{"formula": "barite-type PbSO4", "xc": "LDA", "computed bandgap energy [eV]": 4.16}
{"formula": "half-Heusler HfPdSn", "xc": "rev-vdW-DF2", "computed bandgap energy [eV]": 0.39}
{"formula": "KH", "sg": "Fm-3m, cubic", "xc": "vdW-DF3-opt2", "computed bandgap energy [eV]": 3.36}
{"formula": "Pb3(B3O7)(NO3)", "sg": "Pnma", "xc": "B3LYP", "computed bandgap energy [eV]": 4.91}
{"formula": "CrC6O6", "sg": "Pnma, orthorhombic", "xc": "vdW-DF-cx", "computed bandgap energy [eV]": 3.67}
{"formula": "NbS2Cl2", "sg": "C2/m, monoclinic", "case": "structure from r2SCAN with the rVV10 vdW correction", "observed": "band gap = 1.89 eV (single crystal, 298 K, indirect, optical absorption)", "xc": "HISS", "computed bandgap energy [eV]": 2.83}
{"formula": "InAlP2", "sg": "I-42d", "case": "on the r2SCAN structure", "observed": "Al0.5In0.5P (alloy, F-43m): smallest direct gap = 2.61 eV (film, 6e+17 carriers per cm³, p-type cladding layer in laser structure, photoreflectance)", "xc": "HSE", "computed bandgap energy [eV]": 2.36}
{"formula": "GaMo4S8", "sg": "F-43m", "xc": "HSE", "computed bandgap energy [eV]": 0.84}
{"formula": "CdSc2S4", "sg": "Fd-3m", "observed": "band gap = 2.3 eV (spinel)", "xc": "r2SCAN0", "computed bandgap energy [eV]": 2.93}
{"formula": "mullite-type Bi2Fe4O9", "case": "r2SCAN+U relaxed structure", "observed": "band gap = 2.1 eV (approximate value)", "xc": "r2SCAN with its own U and V", "computed bandgap energy [eV]": 3.29}
{"formula": "Tl3VS4", "sg": "I-43m, cubic", "case": "structure from r2SCAN with the rVV10 vdW correction", "observed": "band gap = 1.76 eV (cubic, photoconductivity)", "xc": "B3LYP", "computed bandgap energy [eV]": 3.14}
{"formula": "KB3O5", "sg": "P2_1/c, monoclinic", "xc": "r2SCAN0", "computed bandgap energy [eV]": 8.09}